Within r²SCAN, hexagonal InN (P63mc) in which Si substitutes for 1.39% of the In (dopant concentration 4.5×10²⁰ cm⁻³) (periodic impurity array (q = 0), undoped r2SCAN latt. params., site sym. 3m) (remark: not checked against measurements) is found to have a mean nearest-neighbour distance of silicon of 1.807 angstrom, a distance from Si to its closest neighboring atom of 1.805 angstrom, a longest bond length around Si of 1.808 angstrom, a displacement Δr of Si relative to the host lattice site of 0.01 angstrom and a mean NN distance dNN of the replaced atom (undoped host) of 2.163 angstrom. Zn2SnO4 (P4122) with Si on 6.25% of the Sn sites (7.7×10²⁰ cm⁻³) (periodic array of neutral dopants, at the undoped r2SCAN lattice, site symmetry 2) was studied in r²SCAN (remark: not checked against measurements), where its mean nearest-neighbour distance of silicon equals 1.842 angstrom, its distance from Si to its closest neighboring atom equals 1.784 angstrom, its longest bond length around Si equals 1.896 angstrom, its displacement Δr of Si relative to the host lattice site equals 0.03 angstrom and its mean NN distance dNN of the replaced atom (undoped host) equals 2.076 angstrom. Within r²SCAN, c-SrTiO3:Si (Pm-3m) with Si_Ti on 12.5% of Ti sites, 2.1×10²¹ cm⁻³ (periodic array of neutral dopants, at the undoped r2SCAN lattice, site symmetry m-3m) (remark: not checked against measurements) is found to have a mean nearest-neighbour distance of silicon of 1.853 angstrom, a displacement Δr of Si relative to the host lattice site of 0.00 angstrom and a mean NN distance dNN of the replaced atom (undoped host) of 1.953 angstrom.